First-principles data

formula	space group	case	method	result
Mn4Co2CaO12	C2	-	r2SCAN+U+rVV10 shifted to the HSE06 gap	direct absorption edge (α = 1 μm⁻¹) 3.56 eV; calculated optical absorption onset relative to Eg 0.22 eV; direct absorption edge (α = 10 μm⁻¹) 3.85 eV; α_direct at λ = 589 nm 0.00 per μm; theoretical maximum power conversion efficiency of a 0.5 μm thick solar cell from direct absorption 1.0 %
Al2InSr6	Immm	-	DFT (r2SCAN)	volume per atom 39.5 Å³ per atom
BeLiKS2	I-4m2	-	hybrid DFT (HSE06)	calculated energy gap 4.20 eV
Rb3YbF6	P21/c	-	DFT (r2SCAN)	m*_DOS (electrons) 29 m₀; conduction band effective density of states Nc at 300 K 4e+21 per cm³; energy distance to the next-lowest conduction band with the same spin orientation 0.00 eV; energy separation to the opposite-spin conduction band minimum 3.69 eV; valence-band density-of-states effective mass 37 m₀; valence band effective density of states Nv at 300 K 5.7e+21 per cm³
PuCuCl6	C2/m	-	r2SCAN+U+rVV10	magnetic moment per atom 0.38 μB/atom
SnLi2P2O7	P-1	Sn-119 Moessbauer spectrometry	DFT (r2SCAN)	isomer shift at Sn nuclei (CaSnO3 or SnO2 standard) 4.05 mm/s; quadrupolar splitting for Sn 1.12 mm/s; electric field gradient Vzz at Sn -13.1 ×10²¹ V/m²; quadrupole asymmetry parameter for tin 0.43
HfZr5Al3	P63/mcm	-	DFT (r2SCAN)	intensity reflection coefficient at 450 nm 52 %; intensity reflection coefficient at 550 nm 52 %; intensity reflection coefficient at 633 nm 49 %; intensity reflection coefficient at 650 nm 49 %
Heusler InAg2La	-	-	DFT (r2SCAN)	shear modulus μ 20.1 GPa; elastic modulus 55.1 GPa; ν 0.37; mass density 8.35 g/cm^3; inverse volume compressibility 72.2 GPa; A^U 0.04
Cd2BaSi3O9	P-1	-	DFT (r2SCAN)	energy above the ground-state hull 0.0 meV/atom; cohesive energy of the solid 5.58 eV per atom; mass density 5.01 g/cm^3
MgHfCuAu	F-43m	-	DFT (r2SCAN)	real relative permittivity (n² − k²) at 633 nm -4.0; imaginary part of the dielectric function at 633 nm 10
NiCo8Si4B2	I-42m	-	DFT (r2SCAN)	density of states at the Fermi level 0.28 per eV per atom
Sr2BN2Br	R-3m	-	DFT (r2SCAN)	m*_DOS (electrons) 0.40 m₀; conduction band effective density of states Nc at 300 K 6.3e+18 per cm³; ΔE to next CB 1.54 eV; mh* 6.2 m₀; valence-band density-of-states effective mass 13 m₀; valence band effective density of states Nv at 300 K 1.1e+21 per cm³
PuLa3Cs4Te8	R-3m	-	r2SCAN+rVV10	electron effective mass m* 12.00 m₀
FrAmTe4	P4/nbm	-	r2SCAN+rVV10	electric field gradient Vzz at Fr -18.3 ×10²¹ V/m²; quadrupole asymmetry parameter for francium 0.05; electric field gradient Vzz at Te 66.3 ×10²¹ V/m²; quadrupole asymmetry parameter for tellurium 0.45
Cs2Rb3KBr6	C2/m	-	r2SCAN+rVV10	volume per atom 41.7 Å³ per atom
NiCu4Zn15	P4/mmm	-	DFT (r2SCAN)	intensity reflection coefficient at 450 nm 68 %; intensity reflection coefficient at 550 nm 70 %; intensity reflection coefficient at 633 nm 75 %; intensity reflection coefficient at 650 nm 75 %